Computed values

formula, space group, system, functional, longest distance from Co to its first shell of neighbours [Å], change in volume [%]
Nd2Co2Al, "Immm, No. 71", 10 GPa, DFT (PBEsol), 2.843, -9.699